Computed values

* AgGaSe<sub>2</sub> (space group P-4m2): r²SCAN+rVV10 and r²SCAN (remark: signs depend on the cell's orientation) piezoelectric stress coefficient e<sub>15</sub> -0.13 C m⁻², piezoelectric stress coefficient e<sub>31</sub> -0.10 C m⁻²
* ZnMo2O7 (space group P21): r2SCAN (remark: signs depend on the cell's orientation) piezoelectric stress coefficient e<sub>34</sub> -0.35 C m⁻², piezoelectric stress coefficient e<sub>36</sub> -0.04 C m⁻²
* Zn<sub>5</sub>In<sub>2</sub>Te<sub>8</sub> (space group I-4m2): r²SCAN+rVV10 and r²SCAN (remark: signs depend on the cell's orientation) piezoelectric stress coefficient e<sub>15</sub> 0.01 C m⁻², piezoelectric stress coefficient e<sub>31</sub> -0.02 C m⁻²
* Ga<sub>2</sub>Te<sub>5</sub> (space group Cc): r²SCAN+rVV10 and r²SCAN (remark: signs depend on the cell's orientation) piezoelectric stress coefficient e<sub>11</sub> 0.06 C m⁻², piezoelectric stress coefficient e<sub>12</sub> -0.01 C m⁻², piezoelectric stress coefficient e<sub>13</sub> -0.03 C m⁻², piezoelectric stress coefficient e<sub>15</sub> -1.22 C m⁻², piezoelectric stress coefficient e<sub>24</sub> -0.07 C m⁻², piezoelectric stress coefficient e<sub>26</sub> 0.00 C m⁻²
* ordered CdSiAs<sub>0.5</sub>P<sub>1.5</sub> (space group C2): r2SCAN (remark: signs depend on the cell's orientation) piezoelectric stress coefficient e<sub>34</sub> 0.08 C m⁻², piezoelectric stress coefficient e<sub>36</sub> 0.13 C m⁻²
* Ba2Sr2BiSbO (space group I4mm): r²SCAN+rVV10 and r²SCAN (remark: signs depend on the cell's orientation) piezoelectric stress coefficient e<sub>15</sub> 0.02 C m⁻², piezoelectric stress coefficient e<sub>31</sub> -0.04 C m⁻², piezoelectric stress coefficient e<sub>33</sub> 1.02 C m⁻²
* Tb<sub>3</sub>Au<sub>3</sub>Sb<sub>4</sub> (space group I-43d): r2SCAN (remark: signs depend on the cell's orientation) piezoelectric stress coefficient e<sub>14</sub> -0.87 C m⁻²
* MnInTaO6 (space group P42nm): r²SCAN+U and HSE06 (remark: signs depend on the cell's orientation) piezoelectric stress coefficient e<sub>15</sub> -0.33 C m⁻², piezoelectric stress coefficient e<sub>31</sub> -0.35 C m⁻², piezoelectric stress coefficient e<sub>33</sub> -0.07 C m⁻²